{"compound": "ordered Zr₀.₅Hf₀.₅C", "space_group": "No. 166", "method": "DFT-PBEsol", "DOS within ~0.2 eV of EF [states/eV per atom]": 0.149, "Fermi velocity averaged over the Fermi surface [10⁵ m/s]": 5.810}
{"compound": "C1 Ge3 Pb1 Si3", "space_group": "No. 160", "system": "at 1.5 GPa", "method": "SCAN", "DOS within ~0.2 eV of EF [states/eV per atom]": 0.144}
{"compound": "Ge6 Ta2 W1", "space_group": "No. 21", "system": "uniaxially strained by -3% along [100]", "method": "DFT (LDA)", "DOS within ~0.2 eV of EF [states/eV per atom]": 0.323}
{"compound": "Se2 Ta1 Te2 W1", "space_group": "No. 187", "method": "r²SCAN+D3(BJ)", "DOS within ~0.2 eV of EF [states/eV per atom]": 0.636}
{"compound": "Ni6 Sb1 Te2", "space_group": "No. 107", "system": "+2% equibiaxial strain in (110), other strain components zero", "method": "DFT (LDA)", "DOS within ~0.2 eV of EF [states/eV per atom]": 0.700, "mean in-plane stress (negative in compression) [GPa]": 5.496}
{"compound": "Ag2 Cu1 Sn1", "space_group": "No. 25", "system": "uniaxially strained by +1% along [001]", "method": "DFT (r2SCAN)", "DOS within ~0.2 eV of EF [states/eV per atom]": 0.263, "total energy per atom referenced to zero strain [meV per atom]": 0.345, "stress along the uniaxial loading direction (positive for tension) [GPa]": 0.592}
{"compound": "B2 ZrCu", "method": "rVV10", "DOS within ~0.2 eV of EF [states/eV per atom]": 1.431, "Fermi velocity averaged over the Fermi surface [10⁵ m/s]": 2.852}
{"compound": "WVO4", "space_group": "Cmmm", "system": "at 8 GPa", "method": "RPBE", "DOS within ~0.2 eV of EF [states/eV per atom]": 0.598}